Calculated properties

| Compound | System | Functional | Remark | Result |
|---|---|---|---|---|
| 2×1 reconstruction of Si(100) with one H at each end of every dimer | ordered monolayer of the alkyne C12H5F17 (Si-H* + R-C≡CH → Si-CH=CHR*, R = 1H,1H,2H,2H-perfluorodecyl), coverage 2.26 molecules nm⁻², 2 per surface cell | rev-vdW-DF2 | - | number of gauche bonds in the tails 0 per cell; mean number of bonds to the surface 1 per molecule; mean bond length from the molecule's C to the surface's Si 1.88 Å |
| adsorbate-free Ta(110) surface | ordered monolayer of the thiol C12H26S (R-SH → RS* + ½ H2, R = dodecyl), coverage 4.35 molecules nm⁻², 1 per surface cell | rev-vdW-DF2 | - | number of gauche bonds in the tails 0 per cell; mean number of bonds to the surface 4 per molecule; mean bond length from the molecule's S to the surface's Ta 2.59 Å |
| bare anatase TiO2(101) | ordered monolayer of the thiol C4H10S (R-SH → RS* + H*, R = butyl, H* on a surface anion), 2.58 molecules per nm², 1 per cell | rev-vdW-DF2 | protons moved, so the layer isn't quite the equation's product | number of gauche bonds in the tails 0 per cell; mean number of bonds to the surface 1 per molecule; bond length from the molecule's S to the surface's Ti 2.72 Å |
| adsorbate-free Cu(111) surface | ordered monolayer of the carboxylic acid C12H22O2 (R-COOH → RCOO* + ½ H2, R = undec-10-enyl), coverage 5.21 molecules nm⁻², 2 per surface cell | rev-vdW-DF2 | - | number of gauche bonds in the tails 0 per cell; mean number of bonds to the surface 2 per molecule; mean bond length from the molecule's O to the surface's Cu 2.01 Å |